DFT results

r2SCAN-D4//ωB97X-D3(BJ) run on HfF4···SiH3N(CH3)2 reactant complex on the gas-phase ligand-exchange pathway to Hf(N(CH3)2)F3 + SiH3F, in the singlet electronic state (remark: not checked against measurements) finished: enthalpy relative to the separated reactants at 298 K = -88.6 kJ mol⁻¹
PW6B95-D3(BJ)//ωB97X-D3(BJ) run on gas-phase adduct of MoCl4 with Si2H6 preceding oxidative addition to form Mo(SiH3)2Cl4, triplet multiplicity (remark: not checked against measurements) finished: enthalpy relative to the separated reactants at 298 K = -18.0 kJ mol⁻¹
PW6B95-D3(BJ)//ωB97X-D3(BJ) run on prereaction complex for the ligand exchange Rh(CH2CHCH2)(CO)2(g) + Zn(C2H5)2(g) → Rh(C2H5)(CO)2(g) + Zn(CH2CHCH2)(C2H5)(g), in the singlet electronic state (remark: not checked against measurements) finished: enthalpy relative to the separated reactants at 298 K = -32.5 kJ mol⁻¹
ωB97M-V//ωB97X-D3(BJ) run on reactant complex of the gas-phase ligand exchange MoO2Br2 + SiH3N(CH3)2 → MoO2(N(CH3)2)Br + SiH3Br, in the singlet electronic state (remark: not checked against measurements) finished: enthalpy relative to the separated reactants at 298 K = -58.1 kJ mol⁻¹
PW6B95-D3(BJ)//ωB97X-D3(BJ) run on prereaction complex for the ligand exchange RhF6(g) + AlCl3(g) → RhClF5(g) + AlCl2F(g), total spin 3/2 (remark: not checked against measurements) finished: enthalpy relative to the separated reactants at 298 K = -249.5 kJ mol⁻¹
PW6B95-D3(BJ)//ωB97X-D3(BJ) run on reactant complex of the gas-phase reaction SiCl(CH3)3 + Si(O)(OSiH3)2 → Si(CH3)3(OSiCl(OSiH3)2), singlet; second reactant: a molecular model of a silanone, which is an Si=O; surface modeled: silica (remark: not checked against measurements) finished: enthalpy relative to the separated reactants at 298 K = -63.1 kJ mol⁻¹
PW6B95-D3(BJ)//ωB97X-D3(BJ) run on intermediate of the gas-phase ligand exchange Ru(Me-amd)2(CO)2 + Al(CH3)3 → Ru(Me-amd)(CH3)(CO)2 + Al(Me-amd)(CH3)2, singlet, with both the old and the new bonds; Me-amd: N,N'-dimethylacetamidinate (remark: not checked against measurements) finished: enthalpy relative to the separated reactants at 298 K = -85.1 kJ mol⁻¹
PW6B95-D3(BJ)//ωB97X-D3(BJ) run on the product complex of the gas-phase abstraction NbBr5 + CH3 → NbBr4 + CH3Br, doublet (remark: not checked against measurements) finished: enthalpy relative to the separated reactants at 298 K = -115.7 kJ mol⁻¹
ωB97M-V//ωB97X-D3(BJ) run on product complex of the gas-phase oxygen transfer MoO2Cl2 + CO → MoOCl2 + CO2, in the singlet electronic state (remark: not checked against measurements; spin-contaminated) finished: enthalpy relative to the separated reactants at 298 K = 43.8 kJ mol⁻¹
ωB97M-V//ωB97X-D3(BJ) run on TiF4···SiH3N(CH3)2 reactant complex on the gas-phase ligand-exchange pathway to Ti(N(CH3)2)F3 + SiH3F, in the singlet electronic state (remark: not checked against measurements) finished: enthalpy relative to the separated reactants at 298 K = -67.7 kJ mol⁻¹
r2SCAN-D4//ωB97X-D3(BJ) run on the reactant complex of the gas-phase reaction MoOF4 + Si(NH2)4 → MoO(NHSi(NH2)3)F3 + HF, singlet; second reactant: a molecular model of an amino group; surface modeled: silicon nitride (remark: not checked against measurements) finished: enthalpy relative to the separated reactants at 298 K = -97.1 kJ mol⁻¹
r2SCAN-D4//ωB97X-D3(BJ) run on reactant complex of the gas-phase abstraction Ru(cymene)(tmm) + OH → Ru(cyclo[C(C(CH3)2)CHCHC(CH3)CHCH])(tmm) + H2O, doublet; cymene: p-cymene, tmm: trimethylenemethane (remark: not checked against measurements) finished: enthalpy relative to the separated reactants at 298 K = -157.1 kJ mol⁻¹
PW6B95-D3(BJ)//ωB97X-D3(BJ) run on precursor complex for the gas-phase NbI5 + SiF2 → Nb(SiF2I)I4 insertion, in the singlet electronic state (remark: not checked against measurements) finished: enthalpy relative to the separated reactants at 298 K = -41.7 kJ mol⁻¹
ωB97M-V//ωB97X-D3(BJ) run on product complex (PC) for the abstraction RuCl4(g) + H(g) → RuCl3(g) + HCl(g), total electron spin 1/2 (remark: not checked against measurements; a ground state's spin is unsure; spin-contaminated) finished: enthalpy relative to the separated reactants at 298 K = -207.5 kJ mol⁻¹
r2SCAN-D4//ωB97X-D3(BJ) run on the reactant complex of the gas-phase abstraction Ru(cymene)(chd) + OH → Ru(cyclo[C(CH(CH3)2)CHCHC(CH2)CHCH])(chd) + H2O, doublet; chd: 1,3-cyclohexadiene, cymene: p-cymene (remark: not checked against measurements) finished: enthalpy relative to the separated reactants at 298 K = -146.2 kJ mol⁻¹
ωB97M-V//ωB97X-D3(BJ) run on reactant complex of the gas-phase reaction Zr(N(CH3)2)4 + Si(OH)(NH2)3 → Zr(OSi(NH2)3)(N(CH3)2)3 + HN(CH3)2, singlet; second reactant: a molecular model of a silanol on nitride; surface modeled: silicon nitride (remark: not checked against measurements) finished: enthalpy relative to the separated reactants at 298 K = -68.5 kJ mol⁻¹
PBE0-D3(BJ)//ωB97X-D3(BJ) run on gas-phase In(CH3)3 + BH3 ligand-exchange product complex before dissociation into InH(CH3)2 and BH2CH3, in the singlet electronic state (remark: not checked against measurements) finished: enthalpy relative to the separated reactants at 298 K = -163.3 kJ mol⁻¹
PBE0-D3(BJ)//ωB97X-D3(BJ) run on intermediate on the gas-phase potential energy surface for Pt(CH2CHCH2)2 + Si2H6 → Pt(CH2CHCH2)(SiH3) + SiH3CH2CHCH2, singlet spin state, its reacting bonds limited to the old platinum–carbon and the new platinum–silicon (remark: not checked against measurements) finished: enthalpy relative to the separated reactants at 298 K = -72.5 kJ mol⁻¹
PW6B95-D3(BJ)//ωB97X-D3(BJ) run on the product complex of the gas-phase silylation Rh(C2H4)2(acac) + Si2H6 → Rh(C2H4)2(SiH3) + SiH3OC(CH3)(CHC(CH3)(O)), singlet; acac: acetylacetonate (remark: not checked against measurements) finished: enthalpy relative to the separated reactants at 298 K = -116.1 kJ mol⁻¹
r2SCAN-D4//ωB97X-D3(BJ) run on an intermediate of the gas-phase ligand exchange Ni(CH2CHCH2)2 + SiH2Cl2 → Ni(CH2CHCH2)Cl + SiH2ClCH2CHCH2, singlet, whose only reacting bonds are the old Ni-C and the new Ni-Cl and the new Si-C, off the path (remark: not checked against measurements) finished: enthalpy relative to the separated reactants at 298 K = 33.1 kJ mol⁻¹
PW6B95-D3(BJ)//ωB97X-D3(BJ) run on the reactant complex of the gas-phase oxidative addition RuCl2(CO)2 + HCl → RuHCl3(CO)2, singlet (remark: not checked against measurements) finished: enthalpy relative to the separated reactants at 298 K = -59.8 kJ mol⁻¹
PBE0-D3(BJ)//ωB97X-D3(BJ) run on reactant complex of the gas-phase reaction Ru(tmm)(CO)2 + Si(CH3)(OSiH3)3 → Ru(Si(OSiH3)3)(CH3)(tmm)(CO)2, singlet; second reactant: a molecular model of a methyl; surface modeled: a low-k organosilicate; tmm: trimethylenemethane (remark: not checked against measurements) finished: enthalpy relative to the separated reactants at 298 K = -136.8 kJ mol⁻¹
PBE0-D3(BJ)//ωB97X-D3(BJ) run on reactant complex of the gas-phase ligand exchange Ir(MeCp)(chd) + AlCl3 → Ir(chd)Cl + Al(MeCp)Cl2, singlet; chd: 1,3-cyclohexadiene (remark: not checked against measurements) finished: enthalpy relative to the separated reactants at 298 K = -74.2 kJ mol⁻¹
PBE0-D3(BJ)//ωB97X-D3(BJ) run on reactant complex for gas-phase abstraction from Ga(C2H5)3 by OH to give Ga(C2H4)(C2H5)2 and H2O, total electron spin 1/2 (remark: not checked against measurements) finished: enthalpy relative to the separated reactants at 298 K = -190.6 kJ mol⁻¹
PBE0-D3(BJ)//ωB97X-D3(BJ) run on intermediate of the gas-phase oxidative addition Rh(acac)(CO) + SiH2Cl2 → Rh(SiH2Cl)(acac)Cl(CO), singlet, with both the old and the new bonds; acac: acetylacetonate (remark: not checked against measurements) finished: enthalpy relative to the separated reactants at 298 K = -93.8 kJ mol⁻¹
ωB97M-V//ωB97X-D3(BJ) (ωB97X-V for some structures) run on intermediate of the gas-phase ligand exchange Ni(tmeda)Cl2 + BH3 → NiH(tmeda)Cl + BH2Cl, triplet, with both the old and the new bonds; tmeda: tetramethylethylenediamine (remark: not checked against measurements) finished: enthalpy relative to the separated reactants at 298 K = -86.9 kJ mol⁻¹
PW6B95-D3(BJ)//ωB97X-D3(BJ) run on intermediate of the gas-phase oxidative addition Rh(acac)(CO) + CH4 → RhH(acac)(CH3)(CO), singlet, with both the old and the new bonds; acac: acetylacetonate (remark: not checked against measurements) finished: enthalpy relative to the separated reactants at 298 K = -52.8 kJ mol⁻¹
PW6B95-D3(BJ)//ωB97X-D3(BJ) run on reactant-side complex (MoCl5 + HOSiH2OSiH2OH → Mo(OSiH2OSiH2OH)Cl4 + HCl, gas phase), doublet; path: proton relay through the neighboring OH; second reactant: a molecular model of a pair of neighbouring silanols; surface modeled: silica (remark: not checked against measurements) finished: enthalpy relative to the separated reactants at 298 K = -69.2 kJ mol⁻¹
PW6B95-D3(BJ)//ωB97X-D3(BJ) run on reactant complex of the gas-phase oxygen transfer CuCl + N2O → CuOCl + N2, in the singlet electronic state (remark: not checked against measurements) finished: enthalpy relative to the separated reactants at 298 K = -91.0 kJ mol⁻¹
r2SCAN-D4//ωB97X-D3(BJ) run on the product complex of the gas-phase ligand exchange IrF6 + AlH3 → IrHF5 + AlH2F, quartet (remark: not checked against measurements; a structure keeps a stray imaginary mode; strong spin-orbit coupling is left out) finished: enthalpy relative to the separated reactants at 298 K = -435.8 kJ mol⁻¹
PBE0-D3(BJ)//ωB97X-D3(BJ) run on intermediate in the gas-phase ligand-exchange reaction NbCl5 + BH3 → NbHCl4 + BH2Cl, singlet state, old and new bonds both present (remark: not checked against measurements) finished: enthalpy relative to the separated reactants at 298 K = -84.8 kJ mol⁻¹
ωB97M-V//ωB97X-D3(BJ) run on intermediate in the gas-phase ligand-exchange reaction InCl3 + AlH(CH3)2 → InHCl2 + Al(CH3)2Cl, singlet state, old and new bonds both present (remark: not checked against measurements) finished: enthalpy relative to the separated reactants at 298 K = -148.3 kJ mol⁻¹